First-principles data

DFT (PBEsol) run on MoRuSi2 [Pmm2] finished: density = 7.648 g/cm³, mean distance to the nearest neighbour = 2.459 Å, mean distance from Ru to its 6 nearest neighbours = 2.448 Å, mean distance from Mo to its 6 nearest neighbours = 2.504 Å
PBE+D3(BJ) run on CdS [P-3m1], Sb substituting for Cd, 1 in 18 (remark: doubtful: it includes the strain energy of another functional's geometry) finished: substitution energy = 1.24 eV
DFT (PBEsol) run on ordered PdSbTe0.5Se0.5 [P2_1] finished: formation energy = -0.41 eV per atom
DFT (PBEsol) run on nickel germanide, film, in (001) orientation,, about 9 Å thick, with Al for the outermost Ge finished: mean distance to the nearest neighbour = 2.319 Å, height between the outermost atoms = 7.061 Å, distance from a replaced site to the nearest atom of the rest of the film = 2.313 Å
LAK run on L12 HfIr3, Hf-site Y, 1 in 8 finished: density of states within about 0.4 eV of the Fermi level = 0.675 states/eV per atom
r2SCAN meta-GGA run on Zn4Hg5S3Te6 [P1] finished: volume = 29.1 Å³ per atom
PBE+D3(BJ) run on NbWS3Te [P3m1], P substituting for S (site 1 of 3), 1 in 12 finished: substitution energy = 1.73 eV
DFT (PBEsol) run on Ta3NbC3 [R3m], C-site P (site 2 of 3), 1 in 12 finished: density of states within about 0.4 eV of the Fermi level = 0.380 states/eV per atom